Calculated properties

Crystal, Symmetry, Method, Result
rhombohedral AsPbRh4, #166, LDA, DOS within ~0.2 eV of EF 0.633 states/eV per atom
hexagonal MoS4V, #187, PBE+D3(BJ), DOS within ~0.2 eV of EF 0.302 states/eV per atom; spin polarisation near the Fermi level -37.82 %; maximum local spin moment 0.678 Bohr magnetons